formula	system	functional	bond length from W to the ligand's phosphoryl O [Å]	W–oxo bond length [angstrom]	length of the W–O(H) bond [angstrom]	shortest tungsten–water bond length [angstrom]	length of the longest tungsten–water bond [angstrom]
aqueous [WO2(H2PO4)(OH)(H2O)2] complex	distorted octahedral, singlet, ligand bound by 1 phosphoryl O, protonated at phosphoryl O ×2; ligand, in any protonation state: phosphate	B3LYP-D4/C-PCM with no outer waters	2.014	1.730	1.916	2.323	2.339